Calculated properties

DFT (r2SCAN) run on Ir5Bi in P21/m, No. 11 finished: density = 17.26 g/cm³, energy above competing phases = 50 meV/atom, cohesive energy = 6.28 eV/atom, states at Fermi level = 0.77 per eV per atom
DFT (r2SCAN) run on Ba2LuO3(O2) in Cm, No. 8 finished: density = 6.62 g/cm³, energy above competing phases = 109 meV/atom, cohesive energy = 5.46 eV/atom
r2SCAN+rVV10 run on Ti2CN4 in P3 finished: density = 3.15 g/cm³, energy above competing phases = 132 meV/atom, cohesive energy = 6.31 eV/atom, states at Fermi level = 0.19 per eV per atom
r2SCAN+rVV10 run on HfGeAs2 in P4/nmm, No. 129 finished: density = 8.52 g/cm³, cohesive energy = 4.75 eV/atom, states at Fermi level = 0.216 per eV per atom